Simulation summary

Within r2SCAN0, ordered Cd$_{0.375}$Mg$_{0.625}$S$_{0.5}$Se$_{0.5}$ (P3m1, no. 156) is found to have a theoretical minimum direct band gap of 3.298 eV. Within r2SCAN0, In3Ga2BP6 (P3m1) (on the lattice of In3Ga2BAs6) is found to have a theoretical minimum direct band gap of 1.198 eV. Within r2SCAN+D3(BJ), Bi$_6$GeTe$_{10}$ (R$\bar{3}$m, no. 166) (-3.6% biaxial strain in the (0001) plane, other dimensions held) is found to have a theoretical minimum direct band gap of 0.694 eV. ordered SnPbS$_{0.5}$Se$_{1.5}$ (P3m1, no. 156) was studied in M05-2X, where its theoretical minimum direct band gap equals 3.397 eV. ordered In$_{0.75}$Ga$_{0.25}$Se$_{0.75}$S$_{0.25}$ (Cm, no. 8) (+2% biaxial strain in the (100) plane) was studied in HSE06+D3, where its theoretical minimum direct band gap equals 1.041 eV, its strain-induced change in total energy equals 6.183 meV atom⁻¹ and its direction-averaged in-plane stress σ$_{ip}$ (positive for tension) equals 1.785 GPa. germanium(IV) sulfide (I$\bar{4}$2d, no. 122) (-3% uniaxial strain along [001]) was studied in DFT (PBEsol), where its theoretical minimum direct band gap equals 2.573 eV. Measurements on unstrained Al2Se3 (wurtzite, P63mc) find a band gap of 3.1 eV (298 K). Within evGW0@r2SCAN, aluminium selenide (Pna2$_1$, no. 33) (-1.6% uniaxial strain along [100]) is found to have a theoretical minimum direct band gap of 2.195 eV. CdPb$_3$S$_2$Se$_2$ (R3m, no. 160) (-0.75% biaxial strain in the (11-20) plane) was studied in HSE12s, where its theoretical minimum direct band gap equals 0.957 eV.